DFT results

We ran r2SCAN+rVV10 on FeGa₂O₄ (#164) and found that its lowest optical phonon at the zone centre (negative if imaginary) is 79.57 cm⁻¹.

When TaAsO₅ (#129) is calculated with PBEsol, the lowest optical phonon at the zone centre (negative if imaginary) is -62.75 cm⁻¹, the mean electronic relative permittivity is 4.412, the long-wavelength refractive index (mean over directions) is 2.101 and the birefringence (extraordinary less ordinary index) is 0.063.

When Nb4Rh4Bi3Sb (P-43m) is calculated with MACE-MPA-0 (machine-learned potential), the lowest optical phonon at the zone centre (negative if imaginary) is 75.57 cm⁻¹.

When GeBiTe₂Se (#5) (ε_biax = +0.5% in the (001) plane) is calculated with rVV10, the lowest optical phonon at the zone centre (negative if imaginary) is 19.46 cm⁻¹.

When TaRhCo (#194) (ε_biax = +1.5% in the (0001) plane) is calculated with r2SCAN, the lowest optical phonon at the zone centre (negative if imaginary) is 72.99 cm⁻¹.

When NbWMo₄ (#156) is calculated with PBEsol, the lowest optical phonon at the zone centre (negative if imaginary) is 168.5 cm⁻¹, the resistivity from phonons at 300 K (in the basal plane) is 4.683 μΩ cm, the resistivity from phonons at 300 K (along c) is 4.664 μΩ cm, the electron-phonon coupling constant λ is 0.295 and the electrons' mean free path at 300 K is 16.47 nm.

We ran PET-MAD-S 1.6 (machine-learned potential) on Ga₅P₂Sb₃ (#160) and found that its lowest optical phonon at the zone centre (negative if imaginary) is 37.67 cm⁻¹, its mean lattice thermal conductivity at 300 K is 17.43 W/(m K), its lattice thermal conductivity across the c axis at 300 K is 19.38 W/(m K), its lattice thermal conductivity along the c axis at 300 K is 13.54 W/(m K) and its mean lattice thermal conductivity at 300 K with a single isotope of each element is 17.78 W/(m K).

We ran PBEsol on Al₃PAsSb (#156) and found that its lowest optical phonon at the zone centre (negative if imaginary) is 37.13 cm⁻¹.